DFT results

Q: What does DFT-r2SCAN give for InGa5AlAs7 in R3m, no. 160?
A: The lattice constant a is 4.052 Å and the lattice constant c is 69.58 Å.

Task: estimate the r²SCAN+SOC result for LaRhGe(0 0 1) in C2/m, no. 12 (15.6 Å film) (remark: doubtful: it includes the strain energy of another functional's geometry).
Answer: surface energy 0.87 J/m2